Calculated properties

Crystal & Symmetry & Case & Method & Remark & Energy of formation [eV] \\
\hline
rhombohedral YLi$_2$RbCl$_6$ & No. 148 & neutral native Y interstitial (Y$_{i}$), relative to the pure elements, supercell of 40 atoms & HSE06 hybrid DFT & doubtful: it includes the strain energy of another functional's geometry & 2.47 \\
orthorhombic CaBa$_5$ & No. 38 & neutral Ca-on-Ba antisite (CaBa) (site 1 of 5), 36-atom supercell, Ca-rich conditions & HSE06 hybrid DFT & doubtful: it includes the strain energy of another functional's geometry & 0.10 \\
monoclinic ZrY$_2$CaAs$_4$ & No. 10 & neutral Ca vacancy (VCa), relative to the pure elements, supercell of 32 atoms & DFT (PBEsol) & - & 4.71 \\
monoclinic Sc$_2$SrTe$_4$ & No. 11 & neutral Sr vacancy (VSr), relative to the pure elements, supercell of 28 atoms & AM05 & doubtful: it includes the strain energy of another functional's geometry & 4.28 \\
orthorhombic RuTaP & No. 62 & neutral Ru-on-Ta antisite (RuTa), relative to the pure elements, supercell of 24 atoms & r2SCAN meta-GGA & - & 1.36 \\
hexagonal In$_5$Sr & No. 191 & neutral interstitial O (O$_{i}$), 36-atom supercell, Sr-rich conditions & HSE06 hybrid DFT & doubtful: it includes the strain energy of another functional's geometry & -2.38 \\
monoclinic ordered Zr$_{0.625}$Ti$_{0.375}$N & No. 10 & neutral interstitial H (H$_{i}$), relative to the pure elements, supercell of 32 atoms & DFT (PBEsol) & - & 1.51 \\
trigonal AgKSiF$_6$ & No. 149 & neutral interstitial O (O$_{i}$), relative to the pure elements, supercell of 27 atoms & r2SCAN meta-GGA & - & 1.83 \\
tetragonal ordered Mg$_{0.5}$Hg$_{0.5}$Te & No. 115 & neutral Te vacancy (VTe), relative to the pure elements, supercell of 32 atoms & PBEsol+D3 & - & 2.23 \\
β-FeSO$_4$ & - & neutral interstitial H (H$_{i}$), relative to the pure elements, supercell of 48 atoms & r2SCAN+rVV10 & doubtful: it includes the strain energy of another functional's geometry & 1.93 \\
V2MoRu3 & P4/mmm & neutral V-on-Ru antisite (14-fold site), 24-atom cell, from the pure elements & mBEEF & doubtful: it includes the strain energy of another functional's geometry & -0.61 \\
tetragonal ZrHfCN & No. 99 & neutral N vacancy (VN) (next to 2 Hf and 4 Zr), relative to the pure elements, supercell of 48 atoms & vdW-DF3-opt1 & doubtful: it includes the strain energy of another functional's geometry & 3.88 \\
orthorhombic FeMn$_3$Nb$_4$ & No. 47 & neutral Mn vacancy (VMn) (site 1 of 2), relative to the pure elements, supercell of 32 atoms & r2SCAN meta-GGA & - & 1.45 \\
orthorhombic PdRbCsSe$_2$ & No. 44 & neutral interstitial O (O$_{i}$), relative to the pure elements, supercell of 35 atoms & DFT (PBEsol) & - & -1.21 \\
RhPt2Zn4 & I4/mmm & neutral Rh vacancy, 28-atom cell, from the pure elements & HSE06 hybrid DFT & doubtful: it includes the strain energy of another functional's geometry & 2.28 \\
Y3Zr3TaN8 & R-3m & neutral Y interstitial, 60-atom cell, from the pure elements & r2SCAN meta-GGA & doubtful & -3.21 \\